Simulation summary

[DFT (PBEsol)] AuPd₂Te₆ [P3̄1m, #162]: bulk modulus = 75 GPa
[PET-OMat-S (machine-learned potential)] Cd₂BeSeTe₂ [Imm2, #44]: bulk modulus = 44 GPa
[DFT (PBEsol)] In₃AgP₂Te₂ [P4̄m2, #115]: bulk modulus = 54 GPa
[SevenNet-0 (machine-learned potential)] Ag₇Pd₅ [C2/m, #12]: bulk modulus = 110 GPa
[DFT (PBEsol)] NiCo₄Fe₅ [P4/m, #83]: bulk modulus = 216 GPa
[PET-OMat-S+D3(BJ) (machine-learned potential)] Au₃Ba₆AsP₂ [Immm, #71]: bulk modulus = 39 GPa
[PET-OMat-S (machine-learned potential)] Ga₂Co₄Mn₂C [I4/mmm, #139]: bulk modulus = 169 GPa
[DFT (PBEsol)] Ni₂MgSi₂ [I4/mmm, #139]: bulk modulus = 131 GPa
[rVV10] Nb2VS6 [P-31m]: bulk modulus = 44 GPa
[MACE-MPA-0 (machine-learned potential)] NiMoNb₂ [P4/mmm, #123]: bulk modulus = 187 GPa
[PET-OMAD-S (machine-learned potential)] KGeH₃ [P2₁/m, #11]: bulk modulus = 12 GPa
[DFT (PBEsol)] Ta₂AlScO₈ [Cmmm, #65]: bulk modulus = 211 GPa
[SevenNet-0 (machine-learned potential)] AuPdNiTa [F222, #22] (remark: doubtful: it relaxed to a cell whose proportions differ from the given one's by over 8%): bulk modulus = 206 GPa
[PET-OMat-S (machine-learned potential)] Ag₃Y₂LaMg₃ [Amm2, #38]: bulk modulus = 50 GPa
[hybrid DFT (HSE06)] Ru₂CsAs₂ [I4/mmm, #139]: bulk modulus = 41 GPa
[SevenNet-l3i5 (machine-learned potential)] ZnAgPS₂O₂ [C2, #5]: bulk modulus = 32 GPa
[PET-OMAD-S (machine-learned potential)] PtRhSr₂N [P4/mmm, #123]: bulk modulus = 79 GPa
[hybrid DFT (HSE06)] perovskite CaCsH₃ [Pm3̄m, #221]: bulk modulus = 24 GPa
[DFT (r2SCAN)] Mn₅Te₆ [R3̄, #148] (remark: doubtful: it relaxed to a cell whose proportions differ from the given one's by over 8%): bulk modulus = 50 GPa
[DFT (PBEsol)] Zn₅CuHf₆ [Immm, #71]: bulk modulus = 129 GPa
[rigid-ion Morse (force field)] MgZnSi2O6 [C2/c]: bulk modulus = 97 GPa
[PET-MAD-S 1.6 (machine-learned potential)] Al₃Ga₂RuSc₃ [P6̄2m, #189]: bulk modulus = 92 GPa
[PET-OMat-S (machine-learned potential)] RhNaRb₂Cl₆ [P3̄m1, #164]: bulk modulus = 8 GPa
[MACE-MPA-0 (machine-learned potential)] Al₂Rh [Fm3̄m, #225]: bulk modulus = 118 GPa
[MACE-MPA-0 (machine-learned potential)] Ni₈Ta₅ [R3̄m, #166]: bulk modulus = 194 GPa
[DFT (PBEsol)] Ga₂InScO₆ [Imm2, #44]: bulk modulus = 190 GPa
[PET-OMAD-S (machine-learned potential)] CuAuCs₂TeSe [P1, #1]: bulk modulus = 14 GPa
[PET-OMat-S (machine-learned potential)] V4MnMo3 [Im-3m]: bulk modulus = 217 GPa
[MACE-MPA-0 (machine-learned potential)] Hg₃ZnS₂Se₂ [C2, #5]: bulk modulus = 47 GPa
[PET-MAD-S 1.6 (machine-learned potential)] CdMg₂CaSe₄ [I4/mmm, #139]: bulk modulus = 63 GPa
[DFT (PBEsol)] rutile TiO₂ [P4₂/mnm, #136]: bulk modulus = 228 GPa; vs measured: bulk modulus = 211 GPa (rutile)
[PET-MAD-S 1.6 (machine-learned potential)] GaAgBaGe₂ [I4̄m2, #119]: bulk modulus = 55 GPa